Calculated properties

La2NiPtO6 [C2/m] by r2SCAN meta-GGA (remark: not the ground state) -> largest spin moment on one atom 1.618 μB
KLiZnO₂ [C2/m] by MACE-MPA-0 (machine-learned potential) -> volume 13 Å³/atom
Ca₂Nb₂O₇ [Fd3̄m], Cu_Ca, 1 in every 8 substituted by HSE06 hybrid DFT (remark: doubtful: it includes the strain energy of another functional's geometry) -> substitution energy 5.7 eV
CdHg4S5 [Cm] by Stillinger-Weber (force field) (remark: without LO-TO splitting) -> top optical phonon 360 cm-1
ordered PbTe₀.₅S₀.₅ [Pmmm] by r2SCAN+rVV10 -> energy of formation -0.6 eV/atom
BaBi₂F₁₂ [P1̄] by PBEsol+D3(BJ) -> mean electron mass 0.90 m_e
Hf2Zn3 [Cmcm] by PET-OMAD-S (machine-learned potential) -> energy of formation -0.2 eV/atom
(110)-oriented TiVRhGa surface [F4̄3m], 8.6 Å thick film by r2SCAN+D3(BJ)-ATM -> density of states within about 0.2 eV of the Fermi level 0.377 states/eV per atom, spin polarisation near the Fermi level 65.24 %, largest spin moment on one atom 2.420 μB